First-principles data

We ran PBE+D3(BJ) on a neutral In vacancy in InGaSSe (space group R3m) (28-atom cell) (remark: doubtful: the moment doesn't fit the electron count, so bands are partly filled on this k-mesh) and found that its net spin moment of the cell is 0.778 μB and its largest spin moment on one atom is 0.095 μB.
When the Cd$_2$ZnTe$_3$(100) surface (space group #119) (9.1 Å film) is calculated with PBE+D3(BJ), the ionization potential is 5.25 eV.
We ran PBEsol on the CsCl-type AlPd(110) surface (10.8 Å film) and found that its work function is 4.81 eV.
When the Mo$_2$Cr(110) surface (space group #139) (4.3 Å film) is calculated with r2SCAN (remark: doubtful), the work function is 4.48 eV.